Computed values

underdense amorphous InGaZnO4 of density 5.53 g/cm³, O atom (bonded to 1 Ga and 2 Zn; 3.27 Å from the defect) at an O vacancy (charge 0; the missing O was bonded to 1 Ga and 2 Zn; nearest metals Zn at 1.7 Å, Ga at 1.9 Å, Zn at 2.5 Å, Zn at 3.3 Å and Ga at 3.8 Å) by r²SCAN (remark: not checked against measurements; a learned potential made the glass; it may ionize in a larger cell; with the core hole its sign may differ) → O 1s XPS binding energy shift (initial-state approximation) referenced to the mean of all O sites in the defect-free film -0.40 eV, initial-state contribution to the O 1s binding energy shift, referenced to the same atom with no defect present 0.06 eV